{"compound": "monoclinic ZrO2", "space_group": "P21/c", "system": "N on O's site next to Y on Zr's site, charge -1, spin 1/2, on the O site with 4 Zr at a mean 2.21 Å, about C1 symmetry", "method": "r2SCAN on HSE06 geometries", "remark": "this charge is never the stable one", "total spin-up minus spin-down population of the N atoms [electrons]": 0.80, "total spin-up minus spin-down population of the O atoms [electrons]": 0.19, "total spin-up minus spin-down population of the Y atoms [electrons]": 0.03, "total spin-up minus spin-down population of the Zr atoms [electrons]": -0.02}
{"compound": "bare β-Ga2O3(010)", "system": "surface Ga atom (bonded to 5 O; 1.7 Å below the adsorbate-free surface's top heavy atom) beside reacted SiCl4 (split into Cl2Si (on O) and 2 × Cl (on Ga)), coverage 0.73 per nm²", "method": "r2SCAN on r2SCAN+rVV10 geometries", "remark": "the surface is metastable, as it has a lower form; other products may be lower", "Ga Bader charge (ground state) [e]": 1.95, "Bader charge on core-ionised Ga, counting the hole's positive charge [e]": 2.32}